At the r2SCAN + spin-orbit coupling level, electrons in NaBH4 (P42/nmc) shows a Seebeck coefficient at 300 K (doping 1e+18 per cm³) of -488 μV/K, a Seebeck coefficient at 300 K (doping 1e+19 per cm³) of -294 μV/K, a Seebeck coefficient at 300 K (doping 1e+20 per cm³) of -134 μV/K and a Seebeck coefficient at 300 K (doping 1e+21 per cm³) of -55 μV/K.
According to r2SCAN + spin-orbit coupling, conduction-band electrons in orthorhombic indium(III) selenide (In2Se3) (Imm2) (remark: The undoped crystal's own electrons and holes change the coefficient by 10 μV/K or more up to 10¹⁸ per cm³ at 900 K, and the second set's often at heavier doping and lower temperature too. Those values hang on the gap, and on giving electrons and holes the same relaxation time. r2SCAN usually makes a gap too narrow. HSE06 gives these bands a gap of 1.14 eV) has a Seebeck coefficient at 300 K (doping 1e+18 per cm³) of -244 μV/K, a Seebeck coefficient at 300 K (doping 1e+19 per cm³) of -89 μV/K and a Seebeck coefficient at 300 K (doping 1e+20 per cm³) of -25 μV/K.
According to HSE06 + spin-orbit coupling, hole-type charge carriers in rock-salt potassium hydride has a Seebeck coefficient at 300 K (doping 1e+18 per cm³) of 770 μV/K, a Seebeck coefficient at 300 K (doping 1e+19 per cm³) of 571 μV/K, a Seebeck coefficient at 300 K (doping 1e+20 per cm³) of 375 μV/K and a Seebeck coefficient at 300 K (doping 1e+21 per cm³) of 192 μV/K.
According to r2SCAN + spin-orbit coupling, conduction-band electrons in orthorhombic Ag3(PF6)F2 (C222) has a Seebeck coefficient at 300 K (doping 1e+18 per cm³) of -465 μV/K, a Seebeck coefficient at 300 K (doping 1e+19 per cm³) of -270 μV/K, a Seebeck coefficient at 300 K (doping 1e+20 per cm³) of -104 μV/K and a Seebeck coefficient at 300 K (doping 1e+21 per cm³) of -23 μV/K.
At the r2SCAN + spin-orbit coupling level, hole-type charge carriers in rhombohedral HgCdTeS (R3m) (remark: The undoped crystal's own electrons and holes change the coefficient by 10 μV/K or more up to 10¹⁹ per cm³ at 300 K, up to 10¹⁹ at 600 K and up to 10²⁰ at 900 K, and the second set's often at heavier doping and lower temperature too. Those values, of which some even have their sign reversed, hang on the gap, and on giving electrons and holes the same relaxation time. r2SCAN can close a real gap. HSE06 gives these bands a gap of 0.04 eV) shows a Seebeck coefficient at 300 K (doping 1e+18 per cm³) of 46 μV/K, a Seebeck coefficient at 300 K (doping 1e+19 per cm³) of 144 μV/K, a Seebeck coefficient at 300 K (doping 1e+20 per cm³) of 64 μV/K and a Seebeck coefficient at 300 K (doping 1e+21 per cm³) of 22 μV/K.
According to r2SCAN + spin-orbit coupling, hole-type charge carriers in monoclinic K2Au2P2Se6 (C2/m) (remark: The undoped crystal's own electrons and holes change the coefficient by 10 μV/K or more up to 10¹⁸ per cm³ at 900 K, and the second set's often at heavier doping and lower temperature too. Those values hang on the gap, and on giving electrons and holes the same relaxation time. r2SCAN usually makes a gap too narrow. HSE06 gives these bands a gap of 1.74 eV) has a Seebeck coefficient at 300 K (doping 1e+18 per cm³) of 583 μV/K, a Seebeck coefficient at 300 K (doping 1e+19 per cm³) of 386 μV/K, a Seebeck coefficient at 300 K (doping 1e+20 per cm³) of 197 μV/K and a Seebeck coefficient at 300 K (doping 1e+21 per cm³) of 44 μV/K.
At the HSE06 + spin-orbit coupling level, hole-type charge carriers in triclinic C18H15AgN4O4 (P-1) (remark: The holes are so heavy that they may hop rather than move in bands, which the calculation assumes) shows a Seebeck coefficient at 300 K (doping 1e+18 per cm³) of 682 μV/K, a Seebeck coefficient at 300 K (doping 1e+19 per cm³) of 484 μV/K, a Seebeck coefficient at 300 K (doping 1e+20 per cm³) of 288 μV/K and a Seebeck coefficient at 300 K (doping 1e+21 per cm³) of 98 μV/K.
According to HSE06 + spin-orbit coupling, conduction-band electrons in β-tin selenide (Cmcm) has a Seebeck coefficient at 300 K (doping 1e+18 per cm³) of -378 μV/K, a Seebeck coefficient at 300 K (doping 1e+19 per cm³) of -188 μV/K and a Seebeck coefficient at 300 K (doping 1e+20 per cm³) of -57 μV/K.
According to r2SCAN + spin-orbit coupling, hole-type charge carriers in orthorhombic SrAlH5 (Pbcm) has a Seebeck coefficient at 300 K (doping 1e+18 per cm³) of 449 μV/K, a Seebeck coefficient at 300 K (doping 1e+19 per cm³) of 257 μV/K, a Seebeck coefficient at 300 K (doping 1e+20 per cm³) of 120 μV/K and a Seebeck coefficient at 300 K (doping 1e+21 per cm³) of 117 μV/K.
According to r2SCAN + spin-orbit coupling, hole-type charge carriers in rhombohedral Ba2Sr(PO4)2 (R-3m) has a Seebeck coefficient at 300 K (doping 1e+18 per cm³) of 683 μV/K, a Seebeck coefficient at 300 K (doping 1e+19 per cm³) of 486 μV/K, a Seebeck coefficient at 300 K (doping 1e+20 per cm³) of 293 μV/K and a Seebeck coefficient at 300 K (doping 1e+21 per cm³) of 126 μV/K.
At the r2SCAN + spin-orbit coupling level, hole-type charge carriers in tetragonal InGaAs2 (I-42d) (remark: The undoped crystal's own electrons and holes change the coefficient by 10 μV/K or more up to 10¹⁸ per cm³ at 600 K and up to 10¹⁹ at 900 K, and the second set's often at heavier doping and lower temperature too. Those values, of which some even have their sign reversed, hang on the gap, and on giving electrons and holes the same relaxation time. r2SCAN usually makes a gap too narrow. HSE06 gives these bands a gap of 0.80 eV) shows a Seebeck coefficient at 300 K (doping 1e+18 per cm³) of 440 μV/K, a Seebeck coefficient at 300 K (doping 1e+19 per cm³) of 249 μV/K, a Seebeck coefficient at 300 K (doping 1e+20 per cm³) of 100 μV/K and a Seebeck coefficient at 300 K (doping 1e+21 per cm³) of 40 μV/K.
At the HSE06 + spin-orbit coupling level, conduction-band electrons in monoclinic YSc5N6 (C2/m) shows a Seebeck coefficient at 300 K (doping 1e+18 per cm³) of -453 μV/K, a Seebeck coefficient at 300 K (doping 1e+19 per cm³) of -259 μV/K, a Seebeck coefficient at 300 K (doping 1e+20 per cm³) of -96 μV/K and a Seebeck coefficient at 300 K (doping 1e+21 per cm³) of -23 μV/K.
At the r2SCAN + spin-orbit coupling level, hole-type charge carriers in orthorhombic TiSnO4 (Cmmm) shows a Seebeck coefficient at 300 K (doping 1e+18 per cm³) of 560 μV/K, a Seebeck coefficient at 300 K (doping 1e+19 per cm³) of 363 μV/K, a Seebeck coefficient at 300 K (doping 1e+20 per cm³) of 177 μV/K and a Seebeck coefficient at 300 K (doping 1e+21 per cm³) of 54 μV/K.
At the r2SCAN + spin-orbit coupling level, conduction-band electrons in olivine-type calcium thiosilicate shows a Seebeck coefficient at 300 K (doping 1e+18 per cm³) of -575 μV/K, a Seebeck coefficient at 300 K (doping 1e+19 per cm³) of -377 μV/K, a Seebeck coefficient at 300 K (doping 1e+20 per cm³) of -183 μV/K and a Seebeck coefficient at 300 K (doping 1e+21 per cm³) of -37 μV/K.
At the HSE06 + spin-orbit coupling level, conduction-band electrons in monoclinic InNb3O9 (P21) shows a Seebeck coefficient at 300 K (doping 1e+18 per cm³) of -513 μV/K, a Seebeck coefficient at 300 K (doping 1e+19 per cm³) of -317 μV/K, a Seebeck coefficient at 300 K (doping 1e+20 per cm³) of -140 μV/K and a Seebeck coefficient at 300 K (doping 1e+21 per cm³) of -43 μV/K.
At the HSE06 + spin-orbit coupling level, conduction-band electrons in monoclinic Zn2InO2(PO4) (C2/c) shows a Seebeck coefficient at 300 K (doping 1e+18 per cm³) of -361 μV/K, a Seebeck coefficient at 300 K (doping 1e+19 per cm³) of -175 μV/K and a Seebeck coefficient at 300 K (doping 1e+20 per cm³) of -50 μV/K.
At the r2SCAN + spin-orbit coupling level, electrons in GaNbF6 (R-3) (remark: The electrons are so heavy that they may hop rather than move in bands, which the calculation assumes) shows a Seebeck coefficient at 300 K (doping 1e+18 per cm³) of -782 μV/K, a Seebeck coefficient at 300 K (doping 1e+19 per cm³) of -584 μV/K, a Seebeck coefficient at 300 K (doping 1e+20 per cm³) of -386 μV/K and a Seebeck coefficient at 300 K (doping 1e+21 per cm³) of -192 μV/K.
At the r2SCAN + spin-orbit coupling level, electrons in Zr2FePdSb2 (I-42d) (remark: The undoped crystal's own electrons and holes change the coefficient by 10 μV/K or more up to 10¹⁸ per cm³ at 600 K and up to 10¹⁹ at 900 K, and the second set's often at heavier doping and lower temperature too. Those values hang on the gap, and on giving electrons and holes the same relaxation time. HSE06 gives these bands a gap of 1.12 eV) shows a Seebeck coefficient at 300 K (doping 1e+18 per cm³) of -549 μV/K, a Seebeck coefficient at 300 K (doping 1e+19 per cm³) of -353 μV/K, a Seebeck coefficient at 300 K (doping 1e+20 per cm³) of -172 μV/K and a Seebeck coefficient at 300 K (doping 1e+21 per cm³) of -59 μV/K.
According to r2SCAN + spin-orbit coupling, conduction-band electrons in cubic titanium pyrophosphate (TiP2O7) (Pa-3) has a Seebeck coefficient at 300 K (doping 1e+18 per cm³) of -640 μV/K, a Seebeck coefficient at 300 K (doping 1e+19 per cm³) of -442 μV/K, a Seebeck coefficient at 300 K (doping 1e+20 per cm³) of -249 μV/K and a Seebeck coefficient at 300 K (doping 1e+21 per cm³) of -87 μV/K.
According to HSE06 + spin-orbit coupling, conduction-band electrons in Ruddlesden-Popper Sr2HfO4 (I4/mmm) has a Seebeck coefficient at 300 K (doping 1e+18 per cm³) of -503 μV/K, a Seebeck coefficient at 300 K (doping 1e+19 per cm³) of -307 μV/K, a Seebeck coefficient at 300 K (doping 1e+20 per cm³) of -126 μV/K and a Seebeck coefficient at 300 K (doping 1e+21 per cm³) of -24 μV/K.
At the HSE06 + spin-orbit coupling level, hole-type charge carriers in double perovskite La2ZnPtO6 shows a Seebeck coefficient at 300 K (doping 1e+18 per cm³) of 586 μV/K, a Seebeck coefficient at 300 K (doping 1e+19 per cm³) of 389 μV/K, a Seebeck coefficient at 300 K (doping 1e+20 per cm³) of 201 μV/K and a Seebeck coefficient at 300 K (doping 1e+21 per cm³) of 66 μV/K.
According to HSE06 + spin-orbit coupling, holes in Ba3Zn2As4 (C2/m) has a Seebeck coefficient at 300 K (doping 1e+18 per cm³) of -2 μV/K, a Seebeck coefficient at 300 K (doping 1e+19 per cm³) of 11 μV/K, a Seebeck coefficient at 300 K (doping 1e+20 per cm³) of 72 μV/K and a Seebeck coefficient at 300 K (doping 1e+21 per cm³) of 6 μV/K.
At the r2SCAN + spin-orbit coupling level, conduction-band electrons in orthorhombic SiAsSe (Pnna) shows a Seebeck coefficient at 300 K (doping 1e+18 per cm³) of -645 μV/K, a Seebeck coefficient at 300 K (doping 1e+19 per cm³) of -447 μV/K, a Seebeck coefficient at 300 K (doping 1e+20 per cm³) of -257 μV/K and a Seebeck coefficient at 300 K (doping 1e+21 per cm³) of -82 μV/K.
At the HSE06 + spin-orbit coupling level, hole-type charge carriers in orthorhombic calcium azide (Ca(N3)2) (Fddd) shows a Seebeck coefficient at 300 K (doping 1e+18 per cm³) of 814 μV/K, a Seebeck coefficient at 300 K (doping 1e+19 per cm³) of 615 μV/K, a Seebeck coefficient at 300 K (doping 1e+20 per cm³) of 417 μV/K and a Seebeck coefficient at 300 K (doping 1e+21 per cm³) of 215 μV/K.
At the HSE06 level, electrons in Tm2NiAs2 (P63/mmc) shows a Seebeck coefficient at 300 K (doping 1e+18 per cm³) of -12 μV/K, a Seebeck coefficient at 300 K (doping 1e+19 per cm³) of -12 μV/K, a Seebeck coefficient at 300 K (doping 1e+20 per cm³) of -14 μV/K and a Seebeck coefficient at 300 K (doping 1e+21 per cm³) of -20 μV/K.
According to HSE06 + spin-orbit coupling, conduction-band electrons in T2-MgAl2C2 has a Seebeck coefficient at 300 K (doping 1e+18 per cm³) of -520 μV/K, a Seebeck coefficient at 300 K (doping 1e+19 per cm³) of -324 μV/K, a Seebeck coefficient at 300 K (doping 1e+20 per cm³) of -145 μV/K and a Seebeck coefficient at 300 K (doping 1e+21 per cm³) of -42 μV/K.
At the HSE06 + spin-orbit coupling level, conduction-band electrons in tetragonal Hf3GeO8 (I-42m) shows a Seebeck coefficient at 300 K (doping 1e+18 per cm³) of -667 μV/K, a Seebeck coefficient at 300 K (doping 1e+19 per cm³) of -469 μV/K, a Seebeck coefficient at 300 K (doping 1e+20 per cm³) of -278 μV/K and a Seebeck coefficient at 300 K (doping 1e+21 per cm³) of -122 μV/K.
At the r2SCAN + spin-orbit coupling level, conduction-band electrons in rhombohedral Sr2TeS (R-3m) shows a Seebeck coefficient at 300 K (doping 1e+18 per cm³) of -491 μV/K, a Seebeck coefficient at 300 K (doping 1e+19 per cm³) of -296 μV/K, a Seebeck coefficient at 300 K (doping 1e+20 per cm³) of -122 μV/K and a Seebeck coefficient at 300 K (doping 1e+21 per cm³) of -31 μV/K.
According to r2SCAN + spin-orbit coupling, hole-type charge carriers in monoclinic BaAlNbO5 (C2/c) has a Seebeck coefficient at 300 K (doping 1e+18 per cm³) of 707 μV/K, a Seebeck coefficient at 300 K (doping 1e+19 per cm³) of 510 μV/K, a Seebeck coefficient at 300 K (doping 1e+20 per cm³) of 315 μV/K and a Seebeck coefficient at 300 K (doping 1e+21 per cm³) of 140 μV/K.
According to HSE06 + spin-orbit coupling, conduction-band electrons in tetragonal Cd2SnGeP4 (I-4) has a Seebeck coefficient at 300 K (doping 1e+18 per cm³) of -208 μV/K, a Seebeck coefficient at 300 K (doping 1e+19 per cm³) of -69 μV/K and a Seebeck coefficient at 300 K (doping 1e+20 per cm³) of -32 μV/K.
According to r2SCAN + spin-orbit coupling, hole-type charge carriers in rhombohedral tin disulfide (SnS2) (R-3m) has a Seebeck coefficient at 300 K (doping 1e+18 per cm³) of 701 μV/K, a Seebeck coefficient at 300 K (doping 1e+19 per cm³) of 502 μV/K, a Seebeck coefficient at 300 K (doping 1e+20 per cm³) of 305 μV/K and a Seebeck coefficient at 300 K (doping 1e+21 per cm³) of 114 μV/K.
At the r2SCAN + spin-orbit coupling level, holes in β-As2Te3 (R-3m) (remark: The undoped crystal's own electrons and holes change the coefficient by 10 μV/K or more up to 10¹⁸ per cm³ at 300 K, up to 10¹⁹ at 600 K and up to 10²⁰ at 900 K, and the second set's often at heavier doping and lower temperature too. Those values, of which some even have their sign reversed, hang on the gap, and on giving electrons and holes the same relaxation time. r2SCAN usually makes a gap too narrow. HSE06 gives these bands a gap of 0.38 eV) shows a Seebeck coefficient at 300 K (doping 1e+18 per cm³) of 414 μV/K, a Seebeck coefficient at 300 K (doping 1e+19 per cm³) of 257 μV/K, a Seebeck coefficient at 300 K (doping 1e+20 per cm³) of 108 μV/K and a Seebeck coefficient at 300 K (doping 1e+21 per cm³) of 48 μV/K.